TASK predicts that interstitial oxygen near the interface between amorphous HfO$_2$ and the underlying amorphous In$_3$GaZn$_2$O$_8$ (at a depth of 5.9 Å in amorphous HfO$_2$ from interface 1, bonded to 2 Hf + 1 O for q = +2 and to 3 Hf for q = -2) (remark: one site in one model; includes a wider rearrangement of the stack; the defect moves or rebonds away from this site; not converged with the cell's size; the same calculation in HSE06 missed its lab check) has a spacing of the (q/q−1) and (q+1/q) charge transition levels, U_eff = ε(q/q−1) − ε(q+1/q), at q = +1 of -3.68 eV and a spacing of the (q/q−1) and (q+1/q) charge transition levels, U_eff = ε(q/q−1) − ε(q+1/q), at q = -1 of -0.78 eV.

r2SCAN predicts that interstitial O in amorphous Ga2O3 (at a site where it rests at charge 0 as a peroxide ion, with O bonded to Ga at 1.95 Å, Ga at 1.97 Å, and O bonded to Ga at 1.91 Å, Ga at 2.03 Å) (remark: a learned potential made the glass; not checked against measurements, and a related check on crystals missed; a single hole may be bound too weakly; one site in one model) has a U_eff of -0.09 eV.

r2SCAN gives interstitial H in the near-interface region of a pseudomorphic Al$_{0.25}$Ga$_{0.75}$N/GaN(0001) heterostructure (5.0 Å into the Al0.25Ga0.75N from interface 1, the Ga face, (0001), of GaN against Al0.25Ga0.75N, bonded to 1 N at charge +1, bonded to 1 Al + 2 Ga at charge -1) (remark: one site in one model; the same calculation in HSE06 missed its lab check) a spacing of the (q/q−1) and (q+1/q) charge transition levels, U_eff = ε(q/q−1) − ε(q+1/q), at q = 0 of -1.41 eV.

r2SCAN gives (O$_2$)_i in amorphous In–Ga–Zn–O (In:Ga:Zn = 1:3:6) (site by a void, relaxed structure for q = 0: triplet O$_2$, zero metal coordination on each O) (remark: a learned potential made the glass; not checked against measurements, and a related check on crystals missed; one site in one model; includes a lasting rearrangement of the glass) a U_eff of -0.51 eV.

r2SCAN predicts that an O vacancy near the interface of amorphous SiO2 on amorphous InGaZnO4 (4.3 Å into the amorphous SiO2 from interface 2, at a site bonded to 2 Si) (remark: one site in one model; includes a wider rearrangement of the stack; not converged with the cell's size; the same calculation in HSE06 missed its lab check) has a spacing of the (q/q−1) and (q+1/q) charge transition levels, U_eff = ε(q/q−1) − ε(q+1/q), at q = +1 of -3.11 eV.

HSE06 (relaxed in HSE06) predicts that nitrogen substituting for oxygen in amorphous indium gallium zinc oxide (In:Ga:Zn = 3:1:2) (O site, originally CN = 3 with r(O–In) = 2.08, 2.09, 2.12 Å) (remark: a learned potential made the glass; not checked against measurements, and a related check on crystals missed; one site in one model) has a U_eff of 0.65 eV.

r2SCAN gives interstitial oxygen near the interface between amorphous Al$_2$O$_3$ and the underlying amorphous InGaZn$_4$O$_7$ (site 0.6 Å into a-InGaZn$_4$O$_7$ as measured from interface 2, bonding partners 1 In + 1 O + 1 Zn and 1 Al + 2 In + 1 Zn in charge states 0 and -2, respectively) (remark: one site in one model; not converged with the cell's size; the same calculation in HSE06 missed its lab check) a spacing of the (q/q−1) and (q+1/q) charge transition levels, U_eff = ε(q/q−1) − ε(q+1/q), at q = -1 of -0.12 eV.

HISS gives nitrogen substituting for oxygen in amorphous indium gallium zinc oxide (In:Ga:Zn = 2:3:1) (mean of the values at the individual sites) (remark: a learned potential made the glass; not checked against measurements, and a related check on crystals missed; a single hole may be bound too weakly) a U_eff of -0.03 eV.

HISS gives nitrogen substituting for oxygen in amorphous indium gallium zinc oxide (In:Ga:Zn = 2:1:3) (in place of an O atom that was bonded to four In atoms at 2.19, 2.22, 2.23 and 2.25 Å) (remark: a learned potential made the glass; not checked against measurements, and a related check on crystals missed; a single hole may be bound too weakly; one site in one model; includes a lasting rearrangement of the glass) a U_eff of 0.20 eV.

HSE06 (relaxed in HSE06) predicts that nitrogen substituting for oxygen in amorphous indium gallium zinc oxide (In:Ga:Zn = 3:1:1) (O site, d(O–Zn) = 2.00, 2.06 Å and d(O–In) = 2.12, 2.21 Å in the pristine structure) (remark: a learned potential made the glass; not checked against measurements, and a related check on crystals missed; one site in one model) has a U_eff of -0.28 eV.

TASK gives interstitial H near the interface of amorphous ZrO2 on amorphous Al2O3 (3.3 Å into the amorphous ZrO2 from interface 1, bonded to 1 O at charge +1, bonded to 2 Zr at charge -1) (remark: one site in one model; the same calculation in HSE06 missed its lab check) a spacing of the (q/q−1) and (q+1/q) charge transition levels, U_eff = ε(q/q−1) − ε(q+1/q), at q = 0 of -4.06 eV.

HISS gives self-trapped holes (a peroxide at charge +2) in amorphous In-Zn oxide (In:Zn = 2:1) (on atoms within a few Å of an O site at the top of the valence band, originally bonded to Zn at 1.91 Å, Zn at 2.13 Å, In at 2.14 Å, In at 2.18 Å) (remark: a learned potential made the glass; not checked against measurements, and a related check on crystals missed; a single hole may be bound too weakly; one site in one model; includes a lasting rearrangement of the glass) a U_eff of -1.10 eV.

HSE06 (relaxed in HSE06) predicts that nitrogen substituting for oxygen in amorphous indium zinc oxide with In:Zn = 1:2 (in place of an O atom that was bonded to four Zn atoms at 1.88, 1.92, 1.94 and 2.12 Å) (remark: a learned potential made the glass; not checked against measurements, and a related check on crystals missed; one site in one model) has a U_eff of 0.27 eV.

HISS gives an interstitially incorporated O$_2$ molecule in amorphous InGaZnO$_4$ prepared by melt quenching at 3 K/ps (site by a void, relaxed structure for q = 0: triplet O$_2$, zero metal coordination on each O) (remark: a learned potential made the glass; not checked against measurements, and a related check on crystals missed; one site in one model) a U_eff of 0.42 eV.

HSE06 gives an O vacancy near the interface of the (001) face of monoclinic ZrO$_2$ on amorphous SiO$_2$ (site with 1 Si and 1 Zr neighbors in amorphous SiO$_2$, 0.6 Å away from interface 1) (remark: one site in one model; this method missed its lab check) a spacing of the (q/q−1) and (q+1/q) charge transition levels, U_eff = ε(q/q−1) − ε(q+1/q), at q = +1 of -0.51 eV, a spacing of the (q/q−1) and (q+1/q) charge transition levels, U_eff = ε(q/q−1) − ε(q+1/q), at q = 0 of 1.03 eV and a spacing of the (q/q−1) and (q+1/q) charge transition levels, U_eff = ε(q/q−1) − ε(q+1/q), at q = -1 of 0.63 eV.

HSE06 (relaxed in HSE06) predicts that O at an interstitial site in amorphous In-Ga-Zn oxide (In:Ga:Zn = 4:1:1 at. ratio) (peroxide configuration when the defect charge is 0, one O coordinated to In at 2.21 and 2.24 Å, the other to In at 2.16, 2.19 and 2.36 Å) (remark: a learned potential made the glass; not checked against measurements, and a related check on crystals missed; one site in one model; includes a lasting rearrangement of the glass) has a U_eff of -0.82 eV.

HSE06 predicts that N on O's site in amorphous In-Ga-Zn oxide (In:Ga:Zn = 1:3:2) (at an O site originally bonded to Ga at 1.86 Å, Ga at 1.89 Å, In at 2.19 Å) (remark: a learned potential made the glass; not checked against measurements, and a related check on crystals missed; a single hole may be bound too weakly; one site in one model; includes a lasting rearrangement of the glass) has a U_eff of -0.94 eV.

DD-PBE0 predicts that an interstitial O2 molecule in amorphous In-Ga-Zn oxide (In:Ga:Zn = 2:1:1) (mean over sites beside voids) (remark: a learned potential made the glass; not checked against measurements, and a related check on crystals missed) has a U_eff of 0.14 eV.

HSE06 gives a Si vacancy near the interface of SiO2 on Si(110) (1.0 Å into the Si from interface 1, at a site bonded to 1 O + 3 Si) (remark: one site in one model; includes a wider rearrangement of the stack; not converged with the cell's size; this method missed its lab check) a spacing of the (q/q−1) and (q+1/q) charge transition levels, U_eff = ε(q/q−1) − ε(q+1/q), at q = +1 of 0.22 eV.

TASK gives the oxygen monovacancy in the near-interface region of nitrogen-incorporated SiO$_2$ on the 4H-SiC polar faces (SiO$_2$/C-face 4H-SiC(000-1) after nitridation, within the amorphous SiO$_2$ layer 1.5 Å from interface 2, bonded neighbors of the site: 2 Si) (remark: one site in one model; the same calculation in HSE06 missed its lab check) a spacing of the (q/q−1) and (q+1/q) charge transition levels, U_eff = ε(q/q−1) − ε(q+1/q), at q = +1 of -0.09 eV.

HISS gives the hydrogen interstitial (H_i) in the vicinity of the Al$_2$O$_3$–4H-SiC(0001) interface (4.8 Å into the 4H-SiC from interface 2, the C face, (000-1), of 4H-SiC against Al2O3, bonded to 1 C + 1 Si at charge +1, bonded to 3 Si at charge -1) (remark: one site in one model; the same calculation in HSE06 missed its lab check) a spacing of the (q/q−1) and (q+1/q) charge transition levels, U_eff = ε(q/q−1) − ε(q+1/q), at q = 0 of -1.29 eV.

HSE06 gives O at an interstitial site in amorphous In-Ga-Zn oxide (In:Ga:Zn = 1:1:4 at. ratio) (at a site where it rests at charge 0 as a peroxide ion, with O bonded to Zn at 1.94 Å, Zn at 1.94 Å, In at 2.54 Å, and O bonded to In at 2.12 Å, Zn at 2.21 Å) (remark: a learned potential made the glass; not checked against measurements, and a related check on crystals missed; a single hole may be bound too weakly; one site in one model; a lower form of another sort isn't counted) a U_eff of -1.03 eV.

r2SCAN predicts that interstitial O in amorphous In-Ga oxide (In:Ga = 2:1) (at a site where it rests at charge 0 as a peroxide ion, with O bonded to Ga at 2.03 Å, In at 2.17 Å, In at 2.58 Å, and O bonded to Ga at 2.13 Å, In at 2.23 Å) (remark: a learned potential made the glass; not checked against measurements, and a related check on crystals missed; a single hole may be bound too weakly; one site in one model) has a U_eff of -1.05 eV.

r2SCAN predicts that nitrogen substituting for oxygen in amorphous indium gallium zinc oxide (In:Ga:Zn = 1:4:1) (O site, originally CN = 3 with r(O–Ga) = 1.81, 1.91 Å and r(O–In) = 2.12 Å) (remark: a learned potential made the glass; not checked against measurements, and a related check on crystals missed; a single hole may be bound too weakly; one site in one model) has a U_eff of -0.04 eV.